- NbW3 (Ama2): r²SCAN density of states within about 0.2 eV of the Fermi level 0.628 states/eV per atom
- Zn2PI (R-3m): PBE density of states within about 0.2 eV of the Fermi level 0.237 states/eV per atom, mean Fermi velocity 5.638 10⁵ m/s
- HfTi2V2N5 (Immm), +1.5% shear strain between [100] and [001]: r²SCAN density of states within about 0.2 eV of the Fermi level 0.626 states/eV per atom
- bcc titanium: r²SCAN density of states within about 0.2 eV of the Fermi level 2.208 states/eV per atom, mean Fermi velocity 2.963 10⁵ m/s
- LiWRu2 (Fm-3m): PBE density of states within about 0.2 eV of the Fermi level 0.734 states/eV per atom, mean Fermi velocity 3.876 10⁵ m/s, shear modulus (Hill average) 88.50 GPa, Young's modulus (Hill average) 234.8 GPa, elastic constant C11 342.3 GPa, elastic constant C12 166.6 GPa
- GaAlB2N4 (P3m1), at 8 GPa: PBE+D3(BJ) density of states within about 0.2 eV of the Fermi level 0.368 states/eV per atom
- Pt6GeSi2 (P-62m), -1% strain applied along the [11-20] axis: BLYP density of states within about 0.2 eV of the Fermi level 0.212 states/eV per atom
- Ge2Ga2Te5 (P-3m1), +1.6% biaxial strain in the (0001) plane: PBEsol (remark: doubtful) density of states within about 0.2 eV of the Fermi level 0.385 states/eV per atom
- TaW (Cmmm): WC density of states within about 0.2 eV of the Fermi level 0.701 states/eV per atom, mean Fermi velocity 6.771 10⁵ m/s
- ZrN (zirconium nitride) (P63/mmc), +0.5% strain applied along the [0001] axis: PBEsol density of states within about 0.2 eV of the Fermi level 0.269 states/eV per atom, energy relative to the unstrained cell 0.492 meV/atom, uniaxial stress, positive in tension 2.459 GPa
- Pd2Ge (P63/mmc): PBE density of states within about 0.2 eV of the Fermi level 0.565 states/eV per atom
- HfTi2IrSi4 (Pm), +1.2% (001) biaxial strain: SCAN density of states within about 0.2 eV of the Fermi level 0.455 states/eV per atom